DFT results

Ru₅Rh [C2/m] was studied in PET-OMat-S (machine-learned potential), where its energy of formation equals 0.0 eV/atom.